Simulation summary

dissociative electron attachment to gas-phase IrBr(CO) yielding Ir(CO)⁻ + Br by PBE0-D3(BJ)//ωB97X-D3(BJ) (remark: not checked against measurements) => minimum energy thermochemically required for the reaction at 0 K 1.80 eV
gas-phase dissociative electron attachment e⁻ + BH2(tBu) → BH2⁻ + tBu by r²SCAN-D4//ωB97X-D3(BJ) (remark: not checked against measurements; a ground state's spin is unsure) => minimum energy thermochemically required for the reaction at 0 K 3.20 eV